Task: estimate the r2SCAN result for an O atom (bonded to 1 In and 3 Zn; 3.28 Å from the defect) at interstitial H (charge +1; as a hydroxyl; nearest metals In at 2.6 Å, In at 2.6 Å, Ga at 2.8 Å, Zn at 3.4 Å and In at 3.5 Å) in low-density non-crystalline InGaZnO4 (mass density 4.75 g/cm³) (remark: not checked against measurements; a learned potential made the glass; without the cell's charged background, about 0.2 eV higher per unit of positive charge; with the core hole its sign may differ).
Answer: initial-state O 1s core-level binding energy shift relative to the O average in the defect-free film -0.11 eV and initial-state chemical shift of the O 1s XPS binding energy from the same atom's defect-free value -0.01 eV